Simulation summary

Al4RhIr2 [P2/m, monoclinic] by r²SCAN -> average bond length from Ir to its 11 closest atoms 2.682 Å, average bond length from Rh to its 11 closest atoms 2.664 Å